First-principles data

According to rev-vdW-DF2, Sb at the Sn position (Sb$_{Sn}$) in L12 Pt$_{3}$Sn (space group Pm$\bar{3}$m, No. 221) (1 in 8) has a substitution energy E$_{sub}$ of 0.90 eV.
According to r2SCAN, Cd at the In position (Cd$_{In}$) in YSc$_{2}$InN$_{4}$ (space group Cmmm, No. 65) (1 in 6) has a substitution energy E$_{sub}$ of 1.91 eV.
According to LDA, As at the S position (As$_{S}$) in ordered KLiS$_{0.5}$Se$_{0.5}$ (space group P4mm, No. 99) (1 in 4) (remark: doubtful: it includes the strain energy of another functional's geometry) has a substitution energy E$_{sub}$ of 3.36 eV.
At the PBEsol level, Cd at the In position (Cd$_{In}$) (site 3 of 3) in Ba$_{2}$Mg$_{3}$In$_{4}$Al (space group P$\bar{4}$m2, No. 115) (1 in 16) shows a substitution energy E$_{sub}$ of 0.31 eV.
According to PBEsol, Lu at the Hf position (Lu$_{Hf}$) in dihafnium silicide (space group I4/mcm, No. 140) (1 in 16) has a substitution energy E$_{sub}$ of 0.68 eV.
According to r2SCAN, Bi at the Sb position (Bi$_{Sb}$) in Ca$_{2}$Pd$_{6}$Sb$_{3}$ (space group P31m, No. 157) (1 in 9) has a substitution energy E$_{sub}$ of 0.82 eV.
At the PBEsol level, C at the O position (C$_{O}$) (4-fold site) in CaIrO3-type magnesium metagermanate (1 in 30) shows a substitution energy E$_{sub}$ of 8.45 eV.
At the PBEsol level, Hf at the Sc position (Hf$_{Sc}$) in MgY$_{2}$ScC (space group P4/mmm, No. 123) (1 in 6) shows a substitution energy E$_{sub}$ of 0.08 eV.
At the PBEsol level, Rh at the Ge position (Rh$_{Ge}$) in chalcopyrite zinc germanium phosphide (space group I$\bar{4}$2d, No. 122) (1 in 10) (remark: doubtful) shows a substitution energy E$_{sub}$ of 0.77 eV.
At the r2SCAN level, Sn at the Mg position (Sn$_{Mg}$) (next to 2 Ga, 8 Mg and 2 Zn) in Mg$_{6}$ZnGa (space group Fmmm, No. 69) (1 in 24) shows a substitution energy E$_{sub}$ of 0.02 eV.
According to mBEEF, Ga at the Zn position (Ga$_{Zn}$) in Ta$_{4}$ZnC$_{2}$P (space group P$\bar{6}$m2, No. 187) (1 in 4) (remark: doubtful: it includes the strain energy of another functional's geometry) has a substitution energy E$_{sub}$ of -0.65 eV.
According to PET-OMat-S (machine-learned potential), Rh at the Cu position (Rh$_{Cu}$) in chalcopyrite CuBS$_{2}$ (1 in 8) has a substitution energy E$_{sub}$ of 1.42 eV.